First-principles data

## In6NP4As (P3m1, No. 156), Sn on the In site (SnIn) (site 2 of 6), 1 in 18
vdW-DF3-opt2 results
remark: doubtful: it includes the strain energy of another functional's geometry
substitution energy: 0.53 eV

## Cu3NiTeSe3 (R3m, No. 160)
MACE-MPA-0 (machine-learned potential) results
transverse speed of sound in a polycrystal: 1.444 km/s
elastic Debye temperature: 169.7 K

## KSr2RuO5 (Immm, No. 71), (010) slab, 12.2 Å film
HSE results
remark: not the ground state; doubtful: it includes the strain energy of another functional's geometry
surface energy: 0.96 J/m²

## Y6MoO12 (R-3), Hf substituting for Y, 1 in 12
WC results
net spin moment of the cell: 1 μB

## Cd2SeTe (Pmc2_1, No. 26)
r²SCAN+rVV10 results
remark: doubtful: it includes the strain energy of another functional's geometry
energy of formation: -0.60 eV per atom

## LiC6 (P6/mmm, No. 191)
DFT-LDA results
remark: doubtful: it includes the strain energy of another functional's geometry
energy of formation: -0.05 eV per atom

## Co3Ag2Al (C2/m, No. 12), (100) slab, 12.2 Å film
PBEsol+DMFT results
largest lasting moment of a d shell in the paramagnet: 1.417 μB
largest instantaneous moment of a d shell: 1.770 μB
mass enhancement of the quasiparticles: 3.266

## TiTaCo3Cu (R3m), Sc substituting for Ti, 1 in 4
GGA-PBEsol results
substitution energy: 0.07 eV

## Mg3Au12In (P4/mmm), Ga substituting for Au (site 4 of 5), 1 in 24
r²SCAN results
lattice constant c: 16.69 Å
mean distance from the doped site to its 12 nearest neighbours: 2.893 Å
change in volume per atom: -0.144 %

## WSi3C4 (Cm, No. 8), (010) slab, 4.6 Å film
HSE results
remark: doubtful: this k-mesh is coarse for a metal
ionization potential: 5.09 eV

## Mg3Y4Ru2 (P2/m)
GGA-PBEsol results
lowest optical phonon at the zone centre (negative if imaginary): 71.07 cm⁻¹

## Sc2ZrCoCu2Al3 (Amm2, No. 38)
PET-OMat-S (machine-learned potential) results
energy of formation: -0.48 eV per atom